Simulation summary

amorphous InGaZnO4 of low density (5.53 g/cm³), O atom (bonded to 1 In and 2 Ga; 3.07 Å from the defect) (the higher in coupling of 2 such) at an O vacancy (charge 0; the missing O was bonded to 1 Ga and 2 Zn; nearest metals Ga at 1.4 Å, Zn at 1.8 Å, Ga at 2.9 Å, Zn at 3.1 Å and Ga at 3.8 Å) by LAK on r2SCAN geometries (remark: such values missed their lab check; a learned potential made the glass) -> C_Q (e²qQ/h) of ¹⁷O 5.38 MHz